Calculated properties

SSeZr, atomically thin sheet by PET-OMat-S (machine-learned potential) -> E_f -1.30 eV per atom
AlB2-type B2Ta by DFT-r2SCAN -> E_f -0.67 eV per atom; vs measured: formation enthalpy -209.3 kJ/mol (298 K)
IrRu in P-6m2 by DFT-PBEsol -> E_f -0.03 eV per atom
BaIrO4Pb in I4mm by DFT-PBEsol -> E_f -1.46 eV per atom
SnGeC14 in Imm2 by DFT-PBE -> E_f 0.99 eV per atom
ordered HgS0.2Se0.8 in R3m by AM05 (remark: doubtful: it includes the strain energy of another functional's geometry) -> E_f -0.20 eV per atom
CdZnSeTe in P3m1 by DFT (LDA) -> E_f -0.31 eV per atom
Y3GaN4 in R-3m by DFT (LDA) (remark: doubtful: it includes the strain energy of another functional's geometry) -> E_f -1.83 eV per atom
Ca2RuNbO6 in P4/mmm by SevenNet-l3i5 (machine-learned potential) -> E_f -2.24 eV per atom
N4RuW3 in P3m1 by rSCAN (remark: doubtful: it includes the strain energy of another functional's geometry) -> E_f -0.03 eV per atom
Mo3S8Ta in P-6m2 by PBE+D3(BJ) -> E_f -1.03 eV per atom
cubic Laves phase Al2La by MACE-MPA-0 (machine-learned potential) -> E_f -0.50 eV per atom; vs measured: formation enthalpy -150.7 kJ/mol